First-principles data

1. bare α-quartz SiO2(0001), closed by siloxane bridges, band of the rock of CH3 bonded to N (mixed with the rock of CH3 bonded to C; rock of CH2 bonded to C and N; the lower in wavenumber of 2 such; 7 modes per cell) at the reacting site after the step Hf(NEtMe)4 → Hf(NEtMe)3* + NEtMe*, 1.4 nm² cell: r2SCAN+rVV10 (remark: not checked against measurements; the product may have lower forms) integrated IR absorption intensity per cell, polarised along the surface normal 7.6 km/mol
2. clean Si(111)-2×2 with adatoms, band of the scissor of SiH2 bonded to two Si (one mode per cell) at the reacting site after the step Si2H6(g) → Si2H5* + H* (at an adatom and the nearest rest atom (bare Si and bare Si)), 1.5 nm² surface cell: rev-vdW-DF2 (remark: not checked against measurements; the product may have lower forms) integrated IR absorption intensity per cell, polarised along the surface normal 3.4 km/mol
3. NH₂/NH-terminated β-Si₃N₄(0001) (6.0 NH₂ nm⁻², 6.0 NH nm⁻²), band of the antisymmetric N-H stretch of weakly hydrogen-bonded NH2 bonded to Si (7 modes per cell) at the reacting site before the step N-H* + MoF6 → N-MoF5* + HF, 1.5 nm² surface cell: DFT (PBEsol) (remark: not checked against measurements; rough, from few k-points) sum of the two in-plane components of the infrared intensity per cell 250 km/mol
4. amorphous InGaZnO₄ with a surface OH density of 6.9 nm⁻², band of the bend of OH bonded to Ga and In (the highest in wavenumber of 3 such; one mode per cell), 1.2 nm² surface cell: r2SCAN+rVV10 (remark: not checked against measurements; one small patch, and a learned potential made the glass) integrated IR absorption intensity per cell, polarised along the surface normal 8.2 km/mol
5. hydroxylated α-Al₂O₃(0001) surface with 15.3 bridging OH groups per nm², band of the bend of CH bonded to two C and Hf (mixed with the C-C stretch of CH bonded to two C and Hf; the 4th highest in wavenumber of 8 such; 3 modes per cell) at the reacting site after the step O-H* + Hf(MeCp)2Me(OMe) → O-Hf(MeCp)2(OMe)* + CH4, 1.4 nm² surface cell: rev-vdW-DF2 (remark: not checked against measurements; the product may have lower forms) integrated IR absorption intensity per cell, polarised along the surface normal 2.1 km/mol
6. hydroxylated monoclinic HfO2(-111), with 2.3 terminal OH and 2.3 bridging OH per nm², band of the O-H stretch of OH bonded to Hf and Zn (one mode per cell) at the reacting site after the step O-H* + ZnEt2 → O-ZnEt* + C2H6, 1.3 nm² cell: DFT (PBEsol) (remark: not checked against measurements; the product may have lower forms) integrated IR absorption intensity per cell, polarised along the surface normal 4.9 km/mol